First-principles data

We ran r2SCAN on orthorhombic K2LiCuSi4 [No. 40] and found that its ΔH_f is -0.10 eV/atom.
We ran r2SCAN on Pt5GaBi [P4/mmm] and found that its ΔH_f is -0.24 eV/atom.
We ran r2SCAN+rVV10 on monoclinic LiZn2Cl5 [No. 4] and found that its ΔH_f is -1.57 eV/atom.
When orthorhombic V2O5 [No. 63] is calculated with r2SCAN, the ΔH_f is -2.42 eV/atom. As measured, V2O5 (Pmmn) has a formation enthalpy of -373 kcal/mol (298 K).
We ran r2SCAN on orthorhombic Lu2FeN3 [No. 71] and found that its ΔH_f is -1.40 eV/atom.
When monoclinic KReO4 [No. 11] is calculated with r2SCAN, the ΔH_f is -2.02 eV/atom. Experimentally, KReO4 (I41/a) has a formation enthalpy of -1.8949 eV/atom (298 K).
When monoclinic LiBeF3 [No. 15] is calculated with r2SCAN+rVV10, the ΔH_f is -3.41 eV/atom. In experiments on LiBeF3 (phase not stated), the formation enthalpy is -394.8 kcal/mol (298 K).
When orthorhombic Zn2BeSe3 [No. 44] is calculated with HSE06, the ΔH_f is -0.88 eV/atom.
We ran rev-vdW-DF2 on orthorhombic HgTaS2 [No. 39] and found that its ΔH_f is -0.86 eV/atom.
When Be(N3)Cl [Pnna] is calculated with r2SCAN+rVV10, the ΔH_f is -0.42 eV/atom.
We ran r2SCAN+rVV10 on orthorhombic NaCuCO3 [No. 62] and found that its ΔH_f is -1.44 eV/atom.
We ran r2SCAN on tetragonal Ba2CaMgPb2 [No. 115] and found that its ΔH_f is -0.71 eV/atom.
We ran rev-vdW-DF2 on orthorhombic ordered K0.5Na0.5CdP [No. 51] and found that its ΔH_f is -0.32 eV/atom.
When monoclinic SrGa2SnO6 [No. 12] is calculated with HSE06, the ΔH_f is -2.07 eV/atom.
When Ca2Al3Si4 [Cmc21] is calculated with r2SCAN, the ΔH_f is -0.17 eV/atom.
We ran r2SCAN+rVV10 on monoclinic PdZr2Se2S4 [No. 12] and found that its ΔH_f is -1.10 eV/atom.